Computed values

1. OH-covered a-SiO2 with 4.1 OH sites per nm², reaction O-SiH2Me* + H2O → O-SiHMe(OH)* + H2 (co-reactant's ligand exchange; following O-H* + SiH3Me → O-SiH2Me* + H2; the grafted Si is bonded to one O of the surface), simulation box cross-sectional area: 1.45 nm2: r2SCAN+rVV10 (remark: one patch of a glass that a learned potential made; charges from the smooth valence density) AIM charge of the reacting Si atom in the transition structure 2.91 e
2. otherwise H-covered 4H-SiC(11-20), reaction H(g) + CH3* → CH4(g) (abstraction by a radical) at a surface Si atom, neighbouring C atom carrying H, lateral cell area 1.07 nm²: r2SCAN+rVV10 Bader partial charge of the reacting silicon atom at the transition state 2.52 e, Bader partial charge of the reacting carbon atom at the transition state -0.43 e, Bader partial charge of the reacting hydrogen atom at the transition state -0.08 e